DFT results

SnPtSe$_4$ (P$\bar{3}$m1), Cr dopant on a Pt site, site fraction 1/4 by rVV10 => a 3.874 Å, c lattice constant 11.12 Å, ⟨d⟩ from the doped site to its 6 NNs 2.580 Å, per-atom volume change ΔV/V$_0$ -0.571 %
GaAlAs2 (P3m1), neutral As vacancy (next to 1 Al and 3 Ga), under +2.4% of biaxial strain in the (0001) plane, 32-atom cell, from the pure elements by AM05 (remark: doubtful: it includes the strain energy of another functional's geometry) => E$_f$ 3.27 eV
InGaO$_3$ (R32) by PBE0@PBE => calculated largest E$_g$ near the Fermi energy 3.954 eV, calculated E$_{gap}$ (HOMO-LUMO) 3.954 eV [experiment: InGaO3 (β-Ga2O3 type, C2/m): band gap 3.3 eV (approximate)]
rutile titanium dioxide (P4$_2$/mnm), (110) surface plane, 16.1 Å slab by LDA => E$_{surf}$ 0.93 J/m^2 [experiment: TiO2 (rutile, P42/mnm): mean surface energy 2.2 J/m² (surface enthalpy)]
YCu2Er (Fm-3m), Au substituting for Cu, 1 in 16 by r²SCAN (remark: doubtful: it includes the strain energy of another functional's geometry) => substitution energy E$_{sub}$ -1.37 eV
Ba3Zr2O7 (I4/mmm), neutral Zr vacancy, 24-atom cell by r²SCAN+rVV10 => M$_{tot}$ per cell 4 Bohr magnetons, largest atomic spin magnetic moment 0.865 Bohr magnetons
Sn$_{2}$KAsBr$_{2}$ (P$\bar{6}$m2, hexagonal) by r²SCAN => a 4.220 Å, c lattice constant 12.13 Å, crystallographic density D$_x$ 4.537 g/cm3, mean nearest-neighbour distance 3.096 Å, min. internuclear distance 2.962 Å
HfZrNbN$_3$ (P3m1) by LDA => calculated E$_{gap}$ 0.00 eV
ordered Sn$_{0.75}$Ge$_{0.25}$O$_2$ (Cmmm), neutral vacant Sn site (site 1 of 2), 24 atoms per supercell by r²SCAN => calculated largest E$_g$ near the Fermi energy 0.582 eV, calculated E$_{gap}$ (HOMO-LUMO) 0.000 eV
CaPd2As2, (100) film, about 9 Å thick (on the ordered crystal's own axes) by PBEsol => a 4.288 Å, unit-cell edge length b 10.13 Å, mean nearest-neighbour distance 2.567 Å, thickness t measured between outermost atomic centres 6.912 Å
Mg$_3$ZnCd$_2$S$_3$Se$_3$ (P31m) by PBEsol+D3(BJ) => calculated E$_{gap}$ 1.55 eV
MnP-type platinum silicide, (001) surface plane, 8.9 Å slab by PW91 (remark: doubtful: it includes the strain energy of another functional's geometry) => E$_{surf}$ 1.46 J/m^2